Computed values

Within r2SCAN+rVV10, a short-circuited Mo(110)/Hf0.5Zr0.5O2(001)/Mo(110) capacitor with a polar Pca2_1 film (8 cation planes, ordered alloy, strained bcc molybdenum electrodes, atomically sharp interfaces, single domain, cubic-fluorite-referenced polarization pointing from the bottom to the top electrode, one additional H atom between cation planes 3 and 4 from the bottom, areal density one per 79 Å², net charge zero) (remark: not checked against measurements) is found to have a nearest-neighbour O distance of the extra H after relaxation of 0.97 angstrom and a nearest-neighbour Hf distance of the extra H after relaxation of 2.40 angstrom.